Computed values

Crystal	Symmetry	Case	Theory	Result
Zr3Ir2AuAl3	P-62m	(10-10) surface, 18.9 Å film	PBEsol	density of states within about 0.2 eV of the Fermi level 0.489 states/eV per atom
PdBiSe	P3m1	neutral N interstitial, 27-atom cell	HSE06	density of states within about 0.4 eV of the Fermi level 0.347 states/eV per atom